DFT results

With r2SCAN+rVV10 with HSE06 band edges, we obtain for the 1L arsenene/nickel disilicide (110) interface (remark: this method failed a lab check: a barrier's change between two contacts, against spectra) an electron Schottky barrier of 0.675 eV and a hole Schottky barrier of 1.43 eV. With r2SCAN+rVV10, we obtain for nickel monoaluminide (110) on a lithium fluoride (110) substrate a metal–substrate distance of 2.37 Å. Calculations on a Lu5Si3/silicon(001) Schottky contact, with Pt segregated at the interface with r2SCAN with HSE06 band edges (remark: this method failed its lab check) yield an electron Schottky barrier of 0.23 eV and a hole Schottky barrier of 0.89 eV. Calculations on the a-Si3N4/AlGaAs2 insulator-semiconductor interface with r2SCAN (remark: a learned potential made the glass; this method failed its lab check) yield a density ρ of the insulating film of 2.773 g/cm^3 and an optical permittivity of the dielectric of 3.871.